Calculated properties

alpha-silver metavanadate by r2SCAN meta-GGA -> single-crystal elastic constant C44 8.0 GPa, single-crystal elastic constant C55 11.8 GPa, single-crystal elastic constant C66 11.7 GPa, single-crystal elastic constant C15 4.9 GPa, single-crystal elastic constant C25 4.2 GPa, single-crystal elastic constant C35 10.2 GPa
DyErAg2O4 in P-3m1 by r2SCAN meta-GGA -> conduction-band effective mass 0.60 m0
tetragonal Y2FePtC in P4/mmm by r2SCAN meta-GGA -> R(450 nm) 45 %, R(550 nm) 47 %, R(633 nm) 49 %, R(650 nm) 49 %
ScCrPd6 in P4/mmm by r2SCAN meta-GGA -> bulk modulus K 161 GPa
hexagonal LaY2Ga6 in P6/mmm by r2SCAN meta-GGA -> single-crystal elastic constant C11 186 GPa, single-crystal elastic constant C12 51.4 GPa, single-crystal elastic constant C13 32.0 GPa, single-crystal elastic constant C33 125 GPa, single-crystal elastic constant C44 56.9 GPa
hexagonal NaU3O5S3 in P-62m by r2SCAN meta-GGA -> magnetization M 0.0 μB per atom
tetragonal ordered Zr0.2Ti0.8Rh in P4/mmm by r2SCAN meta-GGA -> electronic DOS at the Fermi energy 0.96 per eV per atom
orthorhombic WRuAl in Cmcm by r2SCAN meta-GGA -> average interband contribution to Im(ε) in the 800–2500 nm range 23